At the r²SCAN level, the Σ89 (13 3 0)[001] symmetric tilt grain boundary in bcc Mo shows a min. Mo-Mo interatomic distance, d_min of 2.51 angstrom.

According to r²SCAN, the (411) twin boundary in C11b MoSi2 has a min. Mo-Mo interatomic distance, d_min of 2.72 angstrom, a shortest molybdenum-silicon distance of 2.45 angstrom and a min. Si-Si interatomic distance, d_min of 2.25 angstrom.

According to r²SCAN, the Σ19 (32-50) twin boundary in WC-type MoP has a min. Mo-Mo interatomic distance, d_min of 2.89 angstrom, a shortest molybdenum-phosphorus distance of 2.32 angstrom and a min. P-P interatomic distance, d_min of 2.66 angstrom.

According to rev-vdW-DF2, Mo8O23 [P2/c] has a d_min(Mo-Mo) of 3.219 angstrom, a shortest molybdenum-oxygen distance of 1.728 angstrom and a d_min(O-O) of 2.442 angstrom.